Within r2SCAN+rVV10, BiCrSe3 (space group P21/m, No. 11) is found to have an average Bi Bader charge of 1.06 e, an average Cr Bader charge of 1.25 e and an average Se Bader charge of -0.77 e.

Within r2SCAN meta-GGA, Co4Hf3Sc (space group Pmmm, No. 47) is found to have an average Sc Bader charge of 1.48 e, an average Hf Bader charge of 1.37 e and an average Co Bader charge of -1.39 e.

Within r2SCAN+rVV10, S4SbZr (space group C2/m, No. 12) is found to have an average Zr Bader charge of 2.17 e, an average Sb Bader charge of 1.51 e and an average S Bader charge of -0.92 e.

Within r2SCAN+rVV10, BiScS3 (space group P21/m) is found to have an average Bi Bader charge of 1.35 e, an average Sc Bader charge of 1.88 e and an average S Bader charge of -1.08 e.

Within r2SCAN meta-GGA, BLaPt3 (space group Imma, No. 74) is found to have an average La Bader charge of 1.74 e, an average Pt Bader charge of -0.66 e and an average B Bader charge of 0.24 e.

Within r2SCAN meta-GGA, B6Fe2U (space group Immm, No. 71) is found to have an average U Bader charge of 1.62 e, an average Fe Bader charge of 0.51 e and an average B Bader charge of -0.44 e.

Within r2SCAN+rVV10, LaSe5Th4 (space group C2/m, No. 12) is found to have an average La Bader charge of 1.45 e, an average Th Bader charge of 1.69 e and an average Se Bader charge of -1.64 e.

MgMn2Ge4O12 (space group C2) was studied in r2SCAN+U, where its average Mg Bader charge equals 1.78 e, its average Mn Bader charge equals 1.90 e, its average Ge Bader charge equals 2.51 e and its average O Bader charge equals -1.30 e.